a-InGaZnO4 (low density, 5.24 g/cc), O atom (of a hydroxyl; neighbours Zn at 1.91 Å (which has 4 O), Zn at 2.03 Å (4 O); H at 1.005 Å; 1.0 Å from the defect) at interstitial H (charge -1; as a hydroxyl; nearest metals Zn at 2.4 Å, Zn at 2.4 Å, Ga at 2.6 Å, In at 2.9 Å and In at 3.5 Å); LAK ΔSCF on r2SCAN geometries (remark: a learned potential made the glass; it may ionize in a larger cell; metals trap two of the electrons, and in HSE06 such forms are almost never as stable as charge +1; without the cell's charged background, about 0.2 eV higher per unit of positive charge); O 1s XPS binding energy shift vs. the mean over O atoms in the defect-free film: 0.35 eV
α-Al2O3, O-C pair (O_i–C_Al), charge -3, atom: O with 1 C at 1.25 Å and 2 Al at 1.93 to 2.02 Å, part of the defect; r2SCAN ΔSCF (remark: such values missed their lab check); ΔE_B(O 1s) relative to the perfect crystal: -0.62 eV; O 1s initial-state CLS vs. defect-free bulk: -0.71 eV; final-state relaxation contribution to the O 1s BE shift from the perfect-lattice value: 0.09 eV
amorphous-Al2O3/bixbyite-In2O3(001) stack, O atom (bonded to 2 Al at 1.93 to 1.98 Å and 2 In at 2.14 to 2.17 Å; at the interface) in a stack; r2SCAN ΔSCF on HSE06 geometries (remark: atoms' shifts narrowly missed their lab check; one small model of the interface); core-level O 1s binding-energy shift (relative to the mean line inside the bixbyite In2O3): 0.64 eV
monoclinic HfO2, vacancy-N pair (V_O–N_O), charge +3, on the O site with 3 Hf at 2.04 to 2.14 Å, atom: O with 1 N at 1.53 Å and 2 Hf at 2.06 to 2.17 Å, 1.5 Å from the defect; PBEsol ΔSCF on r2SCAN geometries (remark: such values missed their lab check); O 1s core-level shift relative to the same site in the perfect crystal: 2.09 eV; O 1s core-level binding energy shift relative to the average over O sites in the perfect crystal: 1.86 eV
amorphous In-Ga-Zn-O (In:Ga:Zn = 3:1:2), O atom (neighbours Ga at 1.84 Å (which has 4 O), Ga at 1.87 Å (4 O), Ga at 2.04 Å (5 O); H at 2.11 Å; 2.11 Å from the defect) at interstitial H (charge -1; as H on metal; nearest metals In at 1.7 Å, Ga at 1.9 Å, Zn at 2.9 Å, Ga at 3.0 Å and Ga at 3.2 Å); r2SCAN ΔSCF (remark: not checked against measurements; a learned potential made the glass; usually not the lowest form at this charge; without the cell's charged background, about 0.2 eV higher per unit of positive charge); O 1s XPS binding energy shift vs. the mean over O atoms in the defect-free film: -0.06 eV
amorphous Ta2O5 between TiN(001) electrodes with 5.2 more O per nm², O atom (bonded to 3 Ta at 1.98 to 2.18 Å; 4.8 Å into the amorphous Ta2O5 from the electrode's outer plane) in a stack; r2SCAN ΔSCF (remark: atoms' shifts narrowly missed their lab check; one small model of the interface; the shift's zero is unsure by a few tenths of an eV); O 1s CLS vs. mean BE in a-Ta2O5 at 3–5.5 Å from the metal: 0.17 eV
monoclinic ZrO2 in P21/c, interstitial O, charge +2, atom: O with 2 O at 1.47 to 1.49 Å and 2 Zr at 2.29 to 2.60 Å, part of the defect; PBEsol ΔSCF on r2SCAN geometries (remark: such values missed their lab check; less sure, as charge may have moved towards the hole); O 1s core-level binding energy shift relative to the average over O sites in the perfect crystal: 5.36 eV
(101) face of alpha-cristobalite SiO2 carrying 4.9 hydroxyls per square nanometre as single silanols, O atom (in C2H8GaHfO3; bonded to H and Hf; accepting an H bond from O) of the adsorbed product of the step Hf-O-H* + GaMe3 → Hf-O-GaMe2* + CH4 (earlier: HfCl4 binds at O-H and loses Cl as HCl, then H2O replaces the grafted group's Cl with OH, releasing HCl (three times)), at a coverage of 0.61/nm²; HSE06 ΔSCF on r2SCAN+rVV10 geometries (remark: not checked against measurements; the product may have lower forms); E_B(O 1s) − E_B(O 1s of O bonded to 2 H in gas-phase H2O): -2.17 eV
HfZrO4 in Pc, W on Hf's site next to a vacancy of Hf, polar orthorhombic phase, Hf and Zr in alternate (001) planes, charge -2, atom: O with 1 W at 1.77 Å and 1 Zr at 2.29 Å, 1.8 Å from the defect; r2SCAN ΔSCF (remark: such values missed their lab check); O 1s core-level shift relative to the same site in the perfect crystal: 0.72 eV; O 1s core-level binding energy shift relative to the average over O sites in the perfect crystal: 0.50 eV; initial-state contribution to the O 1s core-level shift relative to the same site in the perfect crystal: 1.22 eV; final-state relaxation contribution to the O 1s BE shift from the perfect-lattice value at the same site: -0.50 eV
amorphous In-Ga-Zn-O (In:Ga:Zn = 3:2:1), O atom (neighbours Ga at 1.82 Å (which has 4 O), In at 2.08 Å (6 O), In at 2.14 Å (6 O)), melt-quench model no. 1, without defects; LAK ΔSCF on r2SCAN geometries (remark: not checked against measurements; a learned potential made the glass); O 1s XPS binding energy shift vs. the mean over O atoms in the defect-free film: -0.14 eV
Ga2O3 (amorphous), O atom (neighbours Ga at 1.83 Å (which has 4 O), Ga at 1.85 Å (4 O), Ga at 2.12 Å (5 O); 3.38 Å from the defect) at an O vacancy holding one H (charge -1; as H on metal; the missing O was bonded to 3 Ga; nearest metals Ga at 1.8 Å, Ga at 1.9 Å, Ga at 2.4 Å, Ga at 3.3 Å and Ga at 3.6 Å); HSE06 ΔSCF on r2SCAN geometries (remark: not checked against measurements; a learned potential made the glass; metals trap two of the electrons, and in HSE06 such forms are almost never as stable as charge +1; without the cell's charged background, about 0.2 eV higher per unit of positive charge); O 1s XPS binding energy shift vs. the mean over O atoms in the defect-free film: 0.28 eV
Ir(111), with a quarter layer of O in fcc hollows (2×2), O atom (bonded to H and C; donating an H bond to O) of intact adsorbed acetic acid, coverage 0.98 per nm²; RPBE ΔSCF on r2SCAN+rVV10 geometries (remark: not checked against measurements; at best metastable, as a reacted form is lower); O 1s CLS with the bare substrate's work function added, vs. gaseous AcOH (O site bonded to H and C): -1.40 eV
amorphous In-Ga-Zn-O (In:Ga:Zn = 5:1:3), O atom (neighbours Zn at 2.01 Å (which has 4 O), In at 2.13 Å (5 O), In at 2.15 Å (5 O), Zn at 2.16 Å (4 O); 2.31 Å from the defect) at an O vacancy (charge +2; the missing O was bonded to 2 In, 1 Ga and 1 Zn; nearest metals In at 2.3 Å, In at 2.3 Å, Zn at 2.5 Å, Ga at 2.9 Å and In at 3.3 Å); HSE06 ΔSCF on r2SCAN geometries (remark: not checked against measurements; a learned potential made the glass; the structure isn't a minimum in HSE06; includes a lasting rearrangement of the glass; without the cell's charged background, about 0.2 eV higher per unit of positive charge); O 1s XPS binding energy shift vs. the mean over O atoms in the defect-free film: 0.13 eV
clean CoSi2(111) surface with Si–Co–Si trilayer termination, O atom (bonded to C and Si, and to Si of the surface; one of 3 alike) of intact adsorbed Si(OEt)4, at a coverage of 0.91/nm²; RPBE ΔSCF on r2SCAN+rVV10 geometries (remark: not checked against measurements); core-level O 1s binding-energy shift (relative to O bonded to C and Si in gaseous Si(OEt)4, after adding the adsorbate-free surface's work function): 0.23 eV
bare NiAl(110) surface, O atom (bonded to C; O-C 1.17 Å) of intact adsorbed Co(CO)3(NO), at a coverage of 1.08/nm²; PBEsol ΔSCF on r2SCAN+rVV10 geometries (remark: not checked against measurements); O 1s core-electron binding energy shift (ΔCEBE) relative to O bound to C in an isolated Co(CO)3(NO) molecule once the adsorbate-free substrate's work function is added: -3.82 eV
amorphous In-Zn oxide (In:Zn = 5:1), O atom (neighbours In at 2.05 Å (which has 5 O), In at 2.10 Å (6 O), In at 2.19 Å (6 O); H at 2.28 Å; 2.28 Å from the defect) at interstitial H (charge -1; as H on metal; nearest metals In at 1.9 Å, In at 2.0 Å, In at 2.2 Å, In at 3.2 Å and Zn at 3.3 Å); r2SCAN ΔSCF (remark: not checked against measurements; a learned potential made the glass; usually not the lowest form at this charge; without the cell's charged background, about 0.2 eV higher per unit of positive charge); O 1s XPS binding energy shift vs. the mean over O atoms in the defect-free film: -0.63 eV
zircon (ZrSiO4), N replacing O (N_O), charge -1, atom: O with 1 Si at 1.64 Å and 2 Zr at 2.08 to 2.32 Å, 2.5 Å from the defect; PBEsol ΔSCF on r2SCAN geometries (remark: such values missed their lab check); ΔE_B(O 1s) relative to the perfect crystal: -0.61 eV
a-InZnO (In:Zn = 1:1), O atom (neighbours Zn at 2.04 Å (which has 4 O), Zn at 2.07 Å (4 O), In at 2.15 Å (5 O), In at 2.21 Å (6 O); 2.74 Å from the defect) at an O vacancy (charge 0; the missing O was bonded to 2 In and 2 Zn; nearest metals Zn at 1.6 Å, In at 2.0 Å, Zn at 2.1 Å, In at 2.3 Å and Zn at 3.4 Å); HSE06 ΔSCF on r2SCAN geometries (remark: not checked against measurements; a learned potential made the glass; it may ionize in a larger cell); O 1s XPS binding energy shift vs. the mean over O atoms in the defect-free film: -0.18 eV
amorphous Ga-Zn oxide (Ga:Zn = 5:1), O atom (neighbours Ga at 1.82 Å (which has 5 O), Zn at 1.89 Å (4 O), Zn at 1.99 Å (3 O); 2.48 Å from the defect) at an O vacancy (charge 0; the missing O was bonded to 2 Ga and 2 Zn; nearest metals Zn at 1.6 Å, Ga at 1.6 Å, Zn at 2.2 Å, Ga at 2.3 Å and Ga at 3.2 Å); r2SCAN ΔSCF (remark: not checked against measurements; a learned potential made the glass); O 1s XPS binding energy shift vs. the mean over O atoms in the defect-free film: -1.35 eV
SiO2/Si(001) stack (structure 2), O atom (bonded to 2 Si at 1.59 to 1.60 Å with an angle of 168°; 1.5 Å from the defect's centre; 0.3 Å into the amorphous SiO2 from the interface) at a regular Si-Si bond with added H and Cl (charge 0; 1.0 Å into the Si from the interface) in a stack; HSE06 ΔSCF (remark: atoms' shifts narrowly missed their lab check; one small model of the interface); ΔE_B(O 1s) referenced to the average line position inside the a-SiO2 layer without the defect: -0.42 eV
amorphous HfO2 layer between (001)-oriented TiN electrodes with an additional 5.2 oxygen atoms per square nanometre, O atom (bonded to 3 Hf at 1.99 to 2.15 Å; 4.1 Å into the amorphous HfO2 from the electrode's outer plane) in a stack; r2SCAN ΔSCF (remark: atoms' shifts narrowly missed their lab check; one small model of the interface; the stack has a lower, rebuilt form; the shift's zero is unsure by a few tenths of an eV); O 1s CLS vs. mean BE in a-HfO2 at 3–5.5 Å from the metal: -0.43 eV
In2O3 (amorphous), O atom (of a hydroxyl; neighbours In at 2.17 Å (which has 6 O), In at 2.35 Å (6 O); H at 0.995 Å; 0.99 Å from the defect) at interstitial H (charge +1; as a hydroxyl; nearest metals In at 2.4 Å, In at 2.4 Å, In at 2.8 Å, In at 2.9 Å and In at 3.3 Å); r2SCAN ΔSCF (remark: a learned potential made the glass; without the cell's charged background, about 0.2 eV higher per unit of positive charge); O 1s XPS binding energy shift vs. the mean over O atoms in the defect-free film: 0.90 eV
wurtzite ZnO in P63mc, S on O's site next to a vacancy of Zn, charge 0, atom: O with 1 S at 1.76 Å and 3 Zn at 2.07 to 2.18 Å, 1.7 Å from the defect; HSE06 ΔSCF on r2SCAN geometries (remark: such values missed their lab check); ΔE_B(O 1s) relative to the perfect crystal: 1.52 eV
o-Hf0.5Zr0.5O2(100) on a-SiO2, O atom (bonded to 2 Hf at 2.11 to 2.23 Å and 2 Zr at 2.13 to 2.22 Å; 2.4 Å from the defect's centre; 5.0 Å into the orthorhombic Hf0.5Zr0.5O2 from the interface) at an O vacancy (charge -2; 5.7 Å into the orthorhombic Hf0.5Zr0.5O2 from the interface) in a stack; HSE06 ΔSCF (remark: atoms' shifts narrowly missed their lab check; one small model of the interface; the alloy is an ordered stand-in); core-level O 1s binding-energy shift (relative to the mean line inside the orthorhombic Hf0.5Zr0.5O2 without the defect): -0.19 eV
amorphous In-Ga-Zn-O (In:Ga:Zn = 2:1:1), O atom (neighbours Ga at 1.92 Å (which has 5 O), In at 2.02 Å (5 O), In at 2.03 Å (6 O); 3.75 Å from the defect) at an O vacancy (charge 0; the missing O was bonded to 2 In, 1 Ga and 1 Zn; nearest metals Zn at 1.4 Å, In at 2.3 Å, In at 2.4 Å, Ga at 2.4 Å and Zn at 3.5 Å); HSE06 ΔSCF on r2SCAN geometries (remark: not checked against measurements; a learned potential made the glass; it may ionize in a larger cell); O 1s XPS binding energy shift vs. the mean over O atoms in the defect-free film: -0.47 eV
m-HfO2(001) on a-SiO2, O atom (bonded to 1 H at 0.98 Å and 3 Hf at 2.13 to 2.55 Å; bonded to the added H; 3.1 Å into the monoclinic HfO2 from the interface) at an O vacancy with added 2 H (charge +4; 1.6 Å into the monoclinic HfO2 from the interface) in a stack; r2SCAN ΔSCF on HSE06 geometries (remark: atoms' shifts narrowly missed their lab check; one small model of the interface; the passivant doesn't stay bonded at the defect); ΔE_B(O 1s) relative to the same atom in the defect-free system: 3.39 eV
Si(100)-(2×1), with one Cl on each dimer atom, O atom (in O4Ru; bonded to Ru, and to 2 Si of the surface; O-Ru 2.17 Å, O-surface Si 1.67 to 1.68 Å; one of 2 alike) of reacted RuO4 (split into Ru (on Si) and 4 × O (on Si)), coverage 0.85 per nm²; HSE06 ΔSCF on r2SCAN+rVV10 geometries (remark: not checked against measurements; other products may be lower); O 1s XPS chemical shift referenced to the O atom bonded to Ru in the free RuO4 molecule: -1.60 eV
amorphous In-Ga-Zn-O (In:Ga:Zn = 1:3:2), O atom (neighbours Ga at 1.89 Å (which has 5 O), Zn at 1.97 Å (4 O), In at 2.02 Å (4 O); 3.06 Å from the defect) at an O vacancy holding two H (charge 0; as two H on metals; the missing O was bonded to 2 In, 1 Ga and 1 Zn; nearest metals In at 1.6 Å, Ga at 1.8 Å, Zn at 2.7 Å, In at 3.3 Å and Ga at 3.8 Å); LAK ΔSCF on r2SCAN geometries (remark: not checked against measurements; a learned potential made the glass; the structure isn't a minimum in HSE06; includes a lasting rearrangement of the glass); O 1s XPS binding energy shift vs. the mean over O atoms in the defect-free film: -0.44 eV
rutile SnO2 in P42/mnm, N on O's site next to a vacancy of O, charge +1, atom: O with 3 Sn at 2.04 to 2.10 Å, 2.8 Å from the defect; HSE06 ΔSCF on r2SCAN geometries (remark: such values missed their lab check); ΔE_B(O 1s) relative to the perfect crystal: 0.63 eV
amorphous In-Ga oxide (In:Ga = 1:5), O atom (neighbours Ga at 1.81 Å (which has 4 O), Ga at 1.85 Å (4 O), Ga at 1.97 Å (5 O)), defect-free, quenched sample 1; HSE06 ΔSCF on r2SCAN geometries (remark: not checked against measurements; a learned potential made the glass); O 1s XPS binding energy shift vs. the mean over O atoms in the defect-free film: 0.33 eV
amorphous In-Ga-Zn oxide (In:Ga:Zn = 1:3:6), O atom (neighbours Ga at 1.79 Å (which has 4 O), Zn at 1.89 Å (4 O), Zn at 1.97 Å (5 O)), defect-free, quenched sample 2; r2SCAN ΔSCF (remark: not checked against measurements; a learned potential made the glass); O 1s XPS binding energy shift vs. the mean over O atoms in the defect-free film: -0.10 eV
SiO2 on the polar faces of GaN, O atom (bonded to 2 Si at 1.61 to 1.63 Å with an angle of 143°; 4.8 Å from the defect's centre; 3.2 Å into the amorphous SiO2 from the interface at the Ga face (0001) of GaN) at an O vacancy (charge 0; 1.2 Å into the amorphous SiO2 from the interface at the Ga face (0001) of GaN) in a stack; HSE06 ΔSCF (remark: atoms' shifts narrowly missed their lab check; one small model of the interface); ΔE_B(O 1s) relative to the same atom in the defect-free system: 0.04 eV